DFT results

When Ba2YAg5S6 (C2/m, No. 12) (at T = 300 K) is calculated with r²SCAN, the 100 × F_cubic/F_harmonic at classical thermal displacements is 25, the percent of heat-carrying phonon scattering due to four-phonon processes is 18 and the percent of lattice heat conduction due to interband phonon tunneling is 30. When Ca2YBiO6 (R3) (at 300 K) is calculated with r²SCAN, the 100 × F_cubic/F_harmonic at classical thermal displacements is 16, the percent of heat-carrying phonon scattering due to four-phonon processes is 3 and the percent of lattice heat conduction due to interband phonon tunneling is 4. When MgGeB2O6 (C2/c, No. 15) (at T = 300 K) is calculated with r²SCAN, the 100 × F_cubic/F_harmonic at classical thermal displacements is 11, the percent of heat-carrying phonon scattering due to four-phonon processes is 3 and the percent of lattice heat conduction due to interband phonon tunneling is 4. We ran r2SCAN+U on Na2CoGeO4 (Pmn21) (at 600 K) and found that its 100 × F_cubic/F_harmonic at classical thermal displacements is 26, its percent of heat-carrying phonon scattering due to four-phonon processes is 15 and its percent of lattice heat conduction due to interband phonon tunneling is 11. When ErZnAsO (P4/nmm, No. 129) (at T = 300 K) is calculated with r²SCAN, the 100 × F_cubic/F_harmonic at classical thermal displacements is 18, the percent of heat-carrying phonon scattering due to four-phonon processes is 9 and the percent of lattice heat conduction due to interband phonon tunneling is 3. When Fe12O13 (P1, No. 1) (at T = 600 K) is calculated with r2SCAN+U, the 100 × F_cubic/F_harmonic at classical thermal displacements is 27 and the percent of heat-carrying phonon scattering due to four-phonon processes is 9. When InMoO4 (Cmmm, No. 65) (at T = 300 K) is calculated with r2SCAN+U, the 100 × F_cubic/F_harmonic at classical thermal displacements is 14, the percent of heat-carrying phonon scattering due to four-phonon processes is 10 and the percent of lattice heat conduction due to interband phonon tunneling is 2. We ran r²SCAN on CaMnGe (P4/nmm) (at 300 K) and found that its 100 × F_cubic/F_harmonic at classical thermal displacements is 18, its percent of heat-carrying phonon scattering due to four-phonon processes is 9 and its percent of lattice heat conduction due to interband phonon tunneling is 1.